{"compound": "diamond cubic elemental silicon", "system": "substitutional Au dopant next to interstitial Na, charge +1, spin 1/2, about Cs symmetry, nucleus: Si with 4 Si at 2.35 to 2.47 Å and 1 Na at 2.77 Å, 4.46 Å from the atom with the most spin, mean of 2 alike", "method": "r²SCAN on HSE06 geometries", "remark": "the ground state is unsure; the isotropic part lacks core polarization", "isotropic hyperfine constant a(²⁹Si) [MHz]": -11.0, "b(²⁹Si) (A∥ = a + 2b) [MHz]": -2.51}
{"compound": "4H-carborundum", "system": "antisite C on the Si sublattice next to a native C interstitial, 4H polytype, charge +1, spin 1/2, on the quasi-cubic site of Si, about Cs symmetry, nucleus: Si with 4 C at 1.87 to 1.89 Å, 2.75 Å from the atom with the most spin, mean of 2 alike", "method": "PBEsol on HSE06 geometries", "remark": "the isotropic part lacks core polarization", "isotropic hyperfine constant a(²⁹Si) [MHz]": -53.9, "b(²⁹Si) (A∥ = a + 2b) [MHz]": -4.72}
{"compound": "alpha-quartz silicon dioxide", "space_group": "P3_221", "system": "As dopant on a Si site next to a S dopant on an O site, charge 0, spin 1/2, about C1 symmetry, nucleus: Si with 4 O at 1.61 to 1.62 Å, 3.96 Å from the atom with the most spin", "method": "PBEsol on HSE06 geometries", "remark": "the isotropic part lacks core polarization", "isotropic hyperfine constant a(²⁹Si) [MHz]": -14.8, "b(²⁹Si) (A∥ = a + 2b) [MHz]": -0.90}
{"compound": "β-Si3N4", "space_group": "P63/m", "system": "Mg on Si's site next to Si on N's site, charge -2, spin 1/2, on the N site with 3 Si at a mean 1.74 Å, about Cs symmetry, nucleus: Si with 4 N at 1.75 to 1.76 Å, 2.83 Å from the atom with the most spin", "method": "r²SCAN on HSE06 geometries", "remark": "the isotropic part lacks core polarization", "isotropic hyperfine constant a(²⁹Si) [MHz]": 11.7, "b(²⁹Si) (A∥ = a + 2b) [MHz]": -1.22}